Calculations on Ir4P4TeS3 (No. 146) with r2SCAN+D3(BJ)-ATM yield a m_h* (harmonic average over directions) of 0.652 mₑ, a highest Γ-point phonon frequency of the simulation cell of 453.7 cm⁻¹ and an excess enthalpy over a mechanical mixture of P213 IrPTe and P213 IrPS of 75.16 meV/atom.

With WC, we obtain for Sr2Ag2AsPO8 (Amm2) a m_h* (harmonic average over directions) of 1.637 mₑ and an excess enthalpy over a mechanical mixture of Cmcm SrAgAsO4 and Cmcm SrAgPO4 of 5.251 meV/atom.

Calculations on FrCsAgAlCl6 (F-43m) with PBEsol+SOC (remark: doubtful) yield a m_h* (harmonic average over directions) of 1.151 mₑ.

With r2SCAN+D3(BJ), we obtain for BiInSb2Se6 (No. 8) (remark: doubtful) a m_h* (harmonic average over directions) of 0.399 mₑ.

Calculations on Cd3PbSe4 (No. 160) with DFT-LDA yield a m_h* (harmonic average over directions) of 0.639 mₑ.

Calculations on TiGe3C4 (No. 160) with SCAN+rVV10 yield a m_h* (harmonic average over directions) of 0.489 mₑ.

Calculations on CsK3Cl4 (No. 65) with GGA-PBEsol (remark: doubtful) yield a m_h* (harmonic average over directions) of 1.708 mₑ.

Calculations on Sr2CaSbBr3 (No. 123) with GGA-PBEsol yield a m_h* (harmonic average over directions) of 0.291 mₑ, a G_Hill of 18.34 GPa, a VRH Young's modulus of 45.67 GPa, an elastic modulus C11 of 69.96 GPa, an elastic modulus C12 of 6.94 GPa and an elastic modulus C13 of 8.34 GPa.

With HSE, we obtain for BaSrPCl (R3m) (remark: doubtful) a m_h* (harmonic average over directions) of 1.013 mₑ.

Calculations on CsHTe3 (No. 4) with r²SCAN (remark: doubtful) yield a m_h* (harmonic average over directions) of 1.016 mₑ.

Calculations on MgGeZn2SO3 (No. 25) with r²SCAN (remark: doubtful) yield a m_h* (harmonic average over directions) of 3.420 mₑ.

Calculations on CsBrF2 (No. 194) with r²SCAN (remark: doubtful) yield a m_h* (harmonic average over directions) of 3.584 mₑ.

With HLE16, we obtain for GaAl4P5 (No. 119) a m_h* (harmonic average over directions) of 0.388 mₑ.

Calculations on MgZn3SeTe3 (No. 160) with mBJ yield a m_h* (harmonic average over directions) of 0.381 mₑ.

With DFT-LDA, we obtain for Al4SiGe3O14 (No. 166) a m_h* (harmonic average over directions) of 1.117 mₑ.

With MS1, we obtain for BaPbF4 (No. 123) a m_h* (harmonic average over directions) of 2.792 mₑ.

Calculations on Ag2CdSiS4 (No. 121) with HISS yield a m_h* (harmonic average over directions) of 0.957 mₑ, a G_Hill of 20.29 GPa, a VRH Young's modulus of 55.04 GPa, an elastic modulus C11 of 82.86 GPa, an elastic modulus C12 of 57.05 GPa and an elastic modulus C13 of 53.04 GPa.

Calculations on Ba2SrCaS4 (No. 10) with r²SCAN yield a m_h* (harmonic average over directions) of 0.643 mₑ.

Calculations on AuH4WNS4 (I-4) with SCAN+rVV10 yield a m_h* (harmonic average over directions) of 2.214 mₑ.

With r²SCAN, we obtain for K2GaH5 (No. 123) a m_h* (harmonic average over directions) of 0.760 mₑ.

With rMGGAC, we obtain for Li3TaTe4 (No. 215) a m_h* (harmonic average over directions) of 1.274 mₑ.

Calculations on Sr3VBiO8 (R3m) with HISS (remark: doubtful) yield a m_h* (harmonic average over directions) of 2.483 mₑ.

With HSE, we obtain for CuAuZnGeS4 (No. 82) a m_h* (harmonic average over directions) of 0.421 mₑ.

With r2SCAN+D3(BJ), we obtain for Sn2PtS4Se2 (P3m1) a m_h* (harmonic average over directions) of 1.472 mₑ.